Computed values

* Ag2SnSi3As6 (P1): HSE06 (remark: doubtful: it includes the strain energy of another functional's geometry) energy of mixing from AgSn2As3 and AgSi2As3 in the Cc structure 13.18 meV/atom